Simulation summary

Crystal & Symmetry & Method & Result \\
\hline
BiCdInCl$_{6}$ & P-31c & r2SCAN+rVV10 & 6s orbital population per Bi atom (occupied states) 2.0; DOS-weighted average of E − E$_{VBM}$ over occupied Bi 6s states -9.89 eV; 6p orbital population per Bi atom (occupied states) 1.8; 4d orbital population per Cd atom (occupied states) 10; DOS-weighted average of E − E$_{VBM}$ over occupied Cd 4d states -7.91 eV; 5s orbital population per In atom (occupied states) 2.0 \\
Sr7Ge3N2 & Cmmm & DFT-r2SCAN & 4s orbital population per Ge atom (occupied states) 1.7; occupied Ge 4s band center relative to the Fermi level -7.39 eV; 4p orbital population per Ge atom (occupied states) 3.8; occupied Ge 4p band center relative to the Fermi level -1.19 eV; 2p orbital population per N atom (occupied states) 4.9; occupied N 2p band center relative to the Fermi level -1.47 eV \\
BaCaNi & P21/m & r2SCAN+rVV10 & 5p orbital population per Ba atom (occupied states) 6.0; occupied Ba 5p band center relative to the Fermi level -14.09 eV; 3d orbital population per Ni atom (occupied states) 9.1; occupied Ni 3d band center relative to the Fermi level -1.44 eV \\
AuGeP & C2 & DFT-r2SCAN & 3p orbital population per P atom (occupied states) 3.6; DOS-weighted average of E − E$_{VBM}$ over occupied P 3p states -4.16 eV \\
KTl2BS3 & P21/m & r2SCAN+rVV10 & 3p orbital population per K atom (occupied states) 6.0; DOS-weighted average of E − E$_{VBM}$ over occupied K 3p states -13.86 eV; 6s orbital population per Tl atom (occupied states) 1.8; DOS-weighted average of E − E$_{VBM}$ over occupied Tl 6s states -4.55 eV; 6p orbital population per Tl atom (occupied states) 1.0; 2p orbital population per B atom (occupied states) 2.3 \\
BaV$_{4}$F$_{12}$ & I4/mmm & r2SCAN+U & 5p orbital population per Ba atom (occupied states) 5.9; occupied Ba 5p band center relative to the Fermi level -12.83 eV; 3d orbital population per V atom (occupied states) 3.1; occupied V 3d band center relative to the Fermi level -2.20 eV; 2p orbital population per F atom (occupied states) 5.6; occupied F 2p band center relative to the Fermi level -6.13 eV \\
K$_{2}$Cd$_{3}$Te$_{4}$ & Pnma & r2SCAN+rVV10 & 3p orbital population per K atom (occupied states) 6.0; DOS-weighted average of E − E$_{VBM}$ over occupied K 3p states -13.82 eV; 4d orbital population per Cd atom (occupied states) 10; DOS-weighted average of E − E$_{VBM}$ over occupied Cd 4d states -8.14 eV; 5s orbital population per Te atom (occupied states) 1.9; DOS-weighted average of E − E$_{VBM}$ over occupied Te 5s states -10.28 eV \\
Cs$_{3}$GdF$_{6}$ & I4/m & DFT-r2SCAN & 2p orbital population per F atom (occupied states) 5.7; DOS-weighted average of E − E$_{VBM}$ over occupied F 2p states -1.43 eV \\
EuSi(PO$_{4}$)$_{2}$ & C2/m & DFT-r2SCAN & 3p orbital population per P atom (occupied states) 0.9; DOS-weighted average of E − E$_{VBM}$ over occupied P 3p states -9.79 eV; 2p orbital population per O atom (occupied states) 4.5; DOS-weighted average of E − E$_{VBM}$ over occupied O 2p states -7.35 eV \\
Cu$_{3}$Ni$_{4}$NbO$_{12}$ & Im-3 & r2SCAN+U & 2p orbital population per O atom (occupied states) 5.0; occupied O 2p band center relative to the Fermi level -4.15 eV \\
ScNiPtGa & P-3m1 & DFT-r2SCAN & 4s orbital population per Ga atom (occupied states) 1.3; occupied Ga 4s band center relative to the Fermi level -7.00 eV; 4p orbital population per Ga atom (occupied states) 2.4; occupied Ga 4p band center relative to the Fermi level -3.49 eV \\
InGaSn & I4mm & DFT-r2SCAN & 4p orbital population per Ga atom (occupied states) 1.8; occupied Ga 4p band center relative to the Fermi level -4.02 eV; 5s orbital population per Sn atom (occupied states) 1.6; occupied Sn 5s band center relative to the Fermi level -6.47 eV; 5p orbital population per Sn atom (occupied states) 2.2; occupied Sn 5p band center relative to the Fermi level -3.33 eV \\
Ba3V4(PO4)6 & P21 & r2SCAN+U & 5p orbital population per Ba atom (occupied states) 6.0; DOS-weighted average of E − E$_{VBM}$ over occupied Ba 5p states -12.41 eV; 3d orbital population per V atom (occupied states) 3.0; DOS-weighted average of E − E$_{VBM}$ over occupied V 3d states -2.41 eV; 3p orbital population per P atom (occupied states) 1.0; DOS-weighted average of E − E$_{VBM}$ over occupied P 3p states -6.73 eV \\
Y5RuIn4 & P4/mmm & DFT-r2SCAN & 5p orbital population per In atom (occupied states) 2.2; occupied In 5p band center relative to the Fermi level -2.15 eV \\
Hf$_{2}$FeCo$_{3}$ & R-3m & DFT-r2SCAN & 5d orbital population per Hf atom (occupied states) 3.2; occupied Hf 5d band center relative to the Fermi level -2.76 eV; 3d orbital population per Fe atom (occupied states) 6.7; occupied Fe 3d band center relative to the Fermi level -3.02 eV; 3d orbital population per Co atom (occupied states) 7.8; occupied Co 3d band center relative to the Fermi level -2.60 eV \\
Zr$_{3}$Pt$_{12}$Al & P4/mmm & DFT-r2SCAN & 4d orbital population per Zr atom (occupied states) 2.9; occupied Zr 4d band center relative to the Fermi level -3.93 eV; 5d orbital population per Pt atom (occupied states) 9.0; occupied Pt 5d band center relative to the Fermi level -3.72 eV; 3p orbital population per Al atom (occupied states) 2.1; occupied Al 3p band center relative to the Fermi level -5.04 eV \\